First-principles data

* Nb5Te4 (#87): r²SCAN+rVV10 modulus of rigidity 45 GPa, Young's modulus of elasticity 117 GPa
* ZrTe4 (#124): r²SCAN+rVV10 modulus of rigidity 25 GPa, Young's modulus of elasticity 58 GPa
* Rh2SnGe (#14): DFT-r2SCAN modulus of rigidity 63 GPa, Young's modulus of elasticity 166 GPa
* CoNiSi4 (#123): DFT-PBEsol modulus of rigidity 82 GPa, Young's modulus of elasticity 213 GPa
* Hf2Te (#12): DFT-PBEsol modulus of rigidity 44 GPa, Young's modulus of elasticity 112 GPa
* Zr5Ge2Sb2 (#64): DFT-r2SCAN modulus of rigidity 31 GPa, Young's modulus of elasticity 86 GPa
* Li2BaMg2Ge2 (#166): r²SCAN+rVV10 modulus of rigidity 34 GPa, Young's modulus of elasticity 80 GPa
* K2SrCdSb2 (#26): r²SCAN+rVV10 modulus of rigidity 16 GPa, Young's modulus of elasticity 41 GPa